First-principles data

We ran r2SCAN+rVV10 on a (10-10)-oriented surface of Sc6CdTe2 (P-62m) and found that its work function is 3.5 eV.

We ran HSE06 on La2Pd2O7 (Fd-3m) and found that its calculated least direct gap is 2.58 eV, its calculated band gap with spin-orbit coupling is 2.07 eV, its density is 7.02 g/cm³ and its energy above competing phases is 46 meV/atom.

When Cs3W2N5 (I41) is calculated with r2SCAN, the calculated band gap is 2.3 eV.

When a (11-5)-oriented surface of SbSe2 (C2/m) is calculated with r2SCAN+rVV10, the surface energy is 0.4 J/m2.

When α-sodium aluminate (no spin) is calculated with r2SCAN+rVV10, the formation energy is -2.8 eV/atom. In experiments on NaAlO2 (Pna21), the formation enthalpy is -273 kcal/mol (298 K).

We ran r2SCAN on a (11-20)-oriented surface of Fe4Co3 (R-3m) and found that its adsorption energy of F by r2SCAN is -1.259 eV.

When Mg2Sn2As3P (C2) is calculated with r2SCAN+rVV10, the energy of the cheapest swap of two unlike atoms is 0.81 eV.

When Y3Mg2Cu3 (P63/mcm) is calculated with r2SCAN, the volume is 21 Å³/atom.

We ran r2SCAN on Ba2Ni2Si (R-3m) and found that its magnetic moment is 0.0 μB/atom.

When NiTe7Se8O32 (P1) is calculated with r2SCAN, the shear modulus is 21 GPa and the Young's modulus is 52 GPa.

We ran r2SCAN+rVV10 on HgInGaSe4 (I-4) and found that its formation energy is -0.6 eV/atom.

We ran r2SCAN on Li6HfZr2N6 (P-31m) and found that its bulk modulus is 144 GPa.